DFT results

At the transition-state theory with Eckart tunneling on ωB97M-V//ωB97X-D3(BJ) level, the gas-phase protolysis TaH3Cp2 + N2H4 → TaH2(NH2NH)Cp2 + H2 (remark: this method missed its lab check on rates; part of the path wasn't followed, so the barrier may be higher) shows a log10 of the reaction probability per collision (100 °C, high-pressure limit) of -32.5, a log10 of the reaction probability per collision (200 °C, high-pressure limit) of -26.7, a log10 of the reaction probability per collision (300 °C, high-pressure limit) of -22.9 and a log10 of the reaction probability per collision (400 °C, high-pressure limit) of -20.2.

At the transition-state theory with Eckart tunneling on ωB97M-V//ωB97X-D3(BJ) level, SiF(CH₃)₃ + Al(CH₃)₃ → Si(CH₃)₄ + Al(CH₃)₂F (gas-phase ligand exchange) (remark: not checked against measurements) shows a log10 of the reaction probability per collision (100 °C, high-pressure limit) of -15.3, a log10 of the reaction probability per collision (200 °C, high-pressure limit) of -13.3, a log10 of the reaction probability per collision (300 °C, high-pressure limit) of -12.0 and a log10 of the reaction probability per collision (400 °C, high-pressure limit) of -11.0.

According to transition-state theory with Eckart tunneling on ωB97M-V//ωB97X-D3(BJ), SiF₂(CH₂CH₃)₂ + Zn(C₂H₅)₂ → SiF(CH₂CH₃)₃ + Zn(C₂H₅)F (gas-phase ligand exchange) (remark: not checked against measurements) has a log10 of the reaction probability per collision (100 °C, high-pressure limit) of -22.2, a log10 of the reaction probability per collision (200 °C, high-pressure limit) of -19.0, a log10 of the reaction probability per collision (300 °C, high-pressure limit) of -16.9 and a log10 of the reaction probability per collision (400 °C, high-pressure limit) of -15.5.

According to transition-state theory with Eckart tunneling on ωB97M-V//ωB97X-D3(BJ), the gas-phase abstraction Mo(N(CH₃)₂)4 + CH₃ → Mo(CH₃NCH₂)(N(CH₃)₂)3 + CH₄ (remark: not checked against measurements; overstated, as the saddle lies below the reactants) has a log10 of the reaction probability per collision (100 °C, high-pressure limit) of -6.4, a log10 of the reaction probability per collision (200 °C, high-pressure limit) of -6.2, a log10 of the reaction probability per collision (300 °C, high-pressure limit) of -6.0 and a log10 of the reaction probability per collision (400 °C, high-pressure limit) of -5.9.

According to transition-state theory with Eckart tunneling on ωB97M-V//ωB97X-D3(BJ), CoCl₂ + Si₂H₆ → CoHCl + SiH₃SiH₂Cl (gas-phase ligand exchange) (remark: not checked against measurements) has a log10 of the reaction probability per collision (100 °C, high-pressure limit) of -12.5, a log10 of the reaction probability per collision (200 °C, high-pressure limit) of -10.7, a log10 of the reaction probability per collision (300 °C, high-pressure limit) of -9.6 and a log10 of the reaction probability per collision (400 °C, high-pressure limit) of -8.8.

According to transition-state theory with Eckart tunneling on ωB97M-V//ωB97X-D3(BJ), Ti(CH₃)Cl₃ + SiH(CH₃)₃ → TiH(CH₃)Cl₂ + SiCl(CH₃)₃ (gas-phase ligand exchange) (remark: not checked against measurements) has a log10 of the reaction probability per collision (100 °C, high-pressure limit) of -19.9, a log10 of the reaction probability per collision (200 °C, high-pressure limit) of -17.0, a log10 of the reaction probability per collision (300 °C, high-pressure limit) of -15.1 and a log10 of the reaction probability per collision (400 °C, high-pressure limit) of -13.7.

According to transition-state theory with Eckart tunneling on ωB97M-V//ωB97X-D3(BJ), the gas-phase protolysis NbH3Cp2 + HCOOH → NbH3(HCOO)Cp + CpH (remark: this method missed its lab check on rates; part of the path wasn't followed, so the barrier may be higher) has a log10 of the reaction probability per collision (100 °C, high-pressure limit) of -27.0, a log10 of the reaction probability per collision (200 °C, high-pressure limit) of -22.3, a log10 of the reaction probability per collision (300 °C, high-pressure limit) of -19.2 and a log10 of the reaction probability per collision (400 °C, high-pressure limit) of -17.0.

According to transition-state theory with Eckart tunneling on ωB97M-V//ωB97X-D3(BJ), RuH₂(O)F₂ + SiH₄ → RuH₃(O)F + SiH₃F (gas-phase ligand exchange) (remark: not checked against measurements; a species has a lower, rearranged form) has a log10 of the reaction probability per collision (100 °C, high-pressure limit) of -9.0, a log10 of the reaction probability per collision (200 °C, high-pressure limit) of -8.0, a log10 of the reaction probability per collision (300 °C, high-pressure limit) of -7.3 and a log10 of the reaction probability per collision (400 °C, high-pressure limit) of -6.8.

According to transition-state theory with Eckart tunneling on ωB97M-V//ωB97X-D3(BJ), CoCl₂ + SiH₂Cl₂ → CoHCl + SiHCl₃ (gas-phase ligand exchange) (remark: not checked against measurements) has a log10 of the reaction probability per collision (100 °C, high-pressure limit) of -12.2, a log10 of the reaction probability per collision (200 °C, high-pressure limit) of -10.6, a log10 of the reaction probability per collision (300 °C, high-pressure limit) of -9.5 and a log10 of the reaction probability per collision (400 °C, high-pressure limit) of -8.7.

According to transition-state theory with Eckart tunneling on ωB97M-V//ωB97X-D3(BJ), the gas-phase reaction between Zn(C₂H₅)₂ and NH₂ yielding Zn(C₂H₄)(C₂H₅) and NH₃ by abstraction (remark: overstated, as the saddle lies below the reactants) has a log10 of the reaction probability per collision (100 °C, high-pressure limit) of -1.6, a log10 of the reaction probability per collision (200 °C, high-pressure limit) of -2.2, a log10 of the reaction probability per collision (300 °C, high-pressure limit) of -2.6 and a log10 of the reaction probability per collision (400 °C, high-pressure limit) of -2.8.